{"compound": "Ba3Bi3O8", "space_group": "#2", "method": "r2SCAN+U", "E_form [eV per atom]": -2.11}
{"compound": "Mg2Sc2Sn2O9", "space_group": "P-3c1", "method": "r2SCAN", "E_form [eV per atom]": -2.79}
{"compound": "YRhGeO5", "space_group": "#55", "method": "r2SCAN", "E_form [eV per atom]": -2.21}
{"compound": "CsBaSb", "space_group": "#62", "method": "r2SCAN+rVV10", "E_form [eV per atom]": -1.02}
{"compound": "CuBSe2", "space_group": "#33", "method": "HSE06+D3", "E_form [eV per atom]": -0.23}
{"compound": "Mg14SiTe16", "space_group": "#35", "method": "r2SCAN+rVV10", "E_form [eV per atom]": -0.90}
{"compound": "MgSnSe3", "space_group": "#148", "method": "r2SCAN+rVV10", "E_form [eV per atom]": -0.79}
{"compound": "K2AsP2", "space_group": "#69", "method": "r2SCAN+rVV10", "E_form [eV per atom]": -0.54}
{"compound": "NaMo3Se3", "space_group": "#194", "method": "r2SCAN+rVV10", "E_form [eV per atom]": -0.70}
{"compound": "W5ReSi12", "space_group": "#67", "method": "r2SCAN", "E_form [eV per atom]": -0.29}
{"compound": "LuAg4Sc3S8", "space_group": "#160", "method": "r2SCAN", "E_form [eV per atom]": -1.44}
{"compound": "Pd3AsS5", "space_group": "#19", "method": "r2SCAN", "E_form [eV per atom]": -0.32}